First-principles data

- clean Si0.75Ge0.25(001)-2×1, band of the symmetric Si-H stretch of SiH2 bonded to Si (one mode per cell) at the reacting site after the step Si2H6(g) → Si2H5* + H* (at the two atoms of one dimer (bare Si and bare Si)), 2.4 nm² cell: PBEsol (remark: not checked against measurements; the product may have lower forms; rough, from few k-points) infrared intensity (per cell, summed over both in-plane directions) 7.4 km/mol
- cyclo[CCH2CH2CHCH(O)CH2CH2CH]* + * → cyclo[CCCH2CH2CH(O)CHCH2CH2]* + H* over Ir(211): r2SCAN+rVV10//rev-vdW-DF2 (remark: the same calculation in rev-vdW-DF2 missed its lab check) activation barrier from the adsorbed reactant 0.25 eV
- InGaZnO4 (amorphous), In atom (neighbours O at 2.00, 2.07, 2.09 and 2.16 Å; nearest metal Zn at 3.13 Å; 2.24 Å from the defect) at an O vacancy (charge +2; the missing O was bonded to 2 In and 1 Zn; nearest metals Zn at 2.1 Å, In at 2.2 Å, In at 2.4 Å, Ga at 3.1 Å and Ga at 3.4 Å): LAK on r2SCAN geometries (remark: such values missed their lab check, which had only other elements; a learned potential made the glass) quadrupole coupling C_Q of ¹¹⁵In -320 MHz, field-gradient asymmetry η 0.46
- rupture of the Mo–O bond of MoO2(OH)-OMoO2OH (a molecular model of MoO3) on attack by acetic acid in water, 3 further explicit waters, etchant at 1 mol/L, a path on which the metal first binds the new group: PBE0-D3(BJ)/SMD//B3LYP-D4 (remark: this method missed its lab check; includes the metal's uptake of water; the metal may hold too few waters; forms with a further bridge, which can be much lower, were left out) Gibbs energy of the reactant complex relative to the separated reactants (25 °C) -4.1 kJ/mol, Gibbs energy of the first intermediate relative to the separated reactants (with the bond whole and a new group other than water on the metal, 25 °C) -0.8 kJ/mol, Gibbs energy of the second transition state relative to the separated reactants (Mo-O forms, 25 °C) 26.6 kJ/mol, Gibbs energy of the second intermediate relative to the separated reactants (with the bond whole and a new group other than water on the metal, 25 °C) 6.6 kJ/mol, Gibbs energy of the third transition state relative to the separated reactants (H transfer, 25 °C) 18.4 kJ/mol, Gibbs energy of the third intermediate relative to the separated reactants (with the bond whole and a new group other than water on the metal, 25 °C) 22.1 kJ/mol
- Ru(0001) (clean surface), surface Ru atom (bonded to 9 Ru, and to C of the adsorbate; level with the adsorbate-free surface's top heavy atom; one of 2 alike) beside intact adsorbed C2H2, coverage 0.99 per nm²: PBEsol ΔSCF on r2SCAN+rVV10 geometries core-level Ru 3d5/2 binding energy (from the Fermi level, calibrated to one measured line) 279.76 eV, core-level Ru 3d5/2 binding-energy shift (relative to the substrate's own line) -0.23 eV
- the gas-phase reaction Y(iBu)Cl2 → YCl2 + iBu: a collision-limit estimate on PBE0-D3(BJ) (remark: not checked against measurements) log10 of an upper bound on the high-pressure rate constant in s⁻¹ (200 °C) -10.7, log10 of an upper bound on the high-pressure rate constant in s⁻¹ (300 °C) -5.4, log10 of an upper bound on the high-pressure rate constant in s⁻¹ (400 °C) -1.6
- graphite(0001), one impact of a neutral 48 eV Ar atom, incident along the normal, on a line that passes 0.70 Å from C at the top and 0.72 Å from C at the top, slab at 0 K: r2SCAN molecular dynamics (remark: not checked against measurements; one trajectory, not a mean) kinetic energy of the reflected Ar 8.91 eV, share of its energy that the reflected Ar keeps 18.6 %, exit angle of the reflected Ar (from the normal) 11 degrees, scattering angle of the reflected Ar (from its incident direction) 169 degrees
- gaseous Co(CO)3⁻, singlet, anion of: tricarbonylcobalt: B2GP-PLYP-D3(BJ)//ωB97X-D3(BJ) electronic energy of the triplet relative to the singlet 3.67 eV
- Si-Si bond cleavage in SiH2(OH)-SiH2F (a cluster model of silicon) by OH⁻ in aqueous solution, 3 further explicit waters, etchant at 1 mol/L, associative path: ωB97M-V/SMD//B3LYP-D4 (remark: this method missed its lab check) Gibbs energy barrier at 25 °C (largest rise from the reactants or any minimum reached first) 43.6 kJ/mol, log10 of the Eyring rate per bond in s⁻¹ (25 °C, 1 mol/L of etchant) 5.2, log10 of the second-order Eyring rate constant per bond in L mol⁻¹ s⁻¹ (25 °C, dilute limit) 7.4
- zinc blende Al0.83Sc0.17N with Gd on 4.17% of the cation sites, stress-free, one quasi-random Al38Sc8Gd2N48 cell: LDA (remark: the same calculation in HSE06 missed its lab check; 4f levels left out) calculated band gap (counting any defect levels) 2.7 eV
- reaction MoH2Cp2(g) + 3 SiH2I2(g) → MoSi2(s) + SiI2(g) + 5 C2H2(g) + 4 H2(g) + 4 I(g): CCSD(T) with measured sublimation enthalpies and rev-vdW-DF2's formation energy of the solid reaction enthalpy at 298 K 15.54 eV
- OSiO on Rh(111): RPBE//rev-vdW-DF2 (remark: the same calculation in rev-vdW-DF2 missed its lab check) formation energy (against H2O(g), SiH4(g) and H2(g)) -0.33 eV